Calculated properties

r2SCAN run on Pd4Zn3Si in I4/mmm finished: hyperbolic window width = 0.00 eV, average imaginary part of the interband relative permittivity (800–2500 nm) = 21